Crystal  Symmetry  Theory  Average electron effective mass [m_0]
Hf2O9Pb3Zr  Amm2  GGA-PBEsol  0.33